[PET-MAD-S 1.6 (machine-learned potential)] TiGe2 (titanium germanide) (I4/mmm): energy relative to the Fddd structure = 203.8 meV/atom
[PET-MAD-S 1.6 (machine-learned potential)] TiSi2 (titanium silicide) (Fm-3m): energy relative to the Fddd structure = 597.4 meV/atom
[r²SCAN] SnO2 (tin oxide) (P6_222): energy relative to the Fddd structure = 1.95 meV/atom